Computed values

Ca1 Ni1 O3 [R3̄c]
functional: DFT-LDA
remark: doubtful: it includes the strain energy of another functional's geometry
heat of formation: -1.9 eV per atom

Nb3 Ta10 [P1̄]
functional: PET-OMat-S (machine-learned potential)
heat of formation: 0.0 eV per atom